Within r2SCAN, an O atom (neighbours Ga at 1.83 Å (which has 4 O), In at 2.20 Å (5 O), In at 2.26 Å (7 O), In at 2.41 Å (5 O); 3.68 Å from the defect) at an O vacancy holding one H (charge 0; as H on metal; the missing O was bonded to 1 In, 1 Ga and 2 Zn; nearest metals Zn at 1.7 Å, In at 2.1 Å, Ga at 2.3 Å, Zn at 2.4 Å and In at 3.4 Å) in InGaZnO₄ (amorphous, quench rate = 270 K/ps) (remark: a learned potential made the glass; it may ionize in a larger cell; this form is never the stable one in HSE06) is found to have an atomic s spin population ρ_s in the PAW sphere of 0.007 electrons and an α minus β p-electron population in the atom's PAW sphere of 0.047 electrons.